Calculated properties

crystal; symmetry; functional; result
Hf-Co-Ga compound HfCoGa₂; I4mm; DFT-r2SCAN; "ε2 at 0.5 eV excluding the intraband (Drude) term 59; ε2 at 0.75 eV excluding the intraband (Drude) term 37; ε2 at 1 eV excluding the intraband (Drude) term 31; ε2 at 1.25 eV excluding the intraband (Drude) term 22; ε2 at 1.5 eV excluding the intraband (Drude) term 21; ε2 at 2 eV excluding the intraband (Drude) term 22"
Zr₁₀Sn₃Sb₃ (zirconium tin antimonide); P6̄2m; DFT-r2SCAN; "ε2 at 0.5 eV excluding the intraband (Drude) term 57; ε2 at 0.75 eV excluding the intraband (Drude) term 36; ε2 at 1 eV excluding the intraband (Drude) term 27; ε2 at 1.25 eV excluding the intraband (Drude) term 24; ε2 at 1.5 eV excluding the intraband (Drude) term 25; ε2 at 2 eV excluding the intraband (Drude) term 18"
ZrTa₂C₂ (zirconium tantalum carbide); Immm; DFT-r2SCAN; "ε2 at 0.5 eV excluding the intraband (Drude) term 36; ε2 at 0.75 eV excluding the intraband (Drude) term 22; ε2 at 1 eV excluding the intraband (Drude) term 21; ε2 at 1.25 eV excluding the intraband (Drude) term 20; ε2 at 1.5 eV excluding the intraband (Drude) term 17; ε2 at 2 eV excluding the intraband (Drude) term 16"
Ba2Au3InSn4; P-4m2; DFT-r2SCAN; "ε2 at 3 eV excluding the intraband (Drude) term 14; ε2 at 5 eV excluding the intraband (Drude) term 5.8"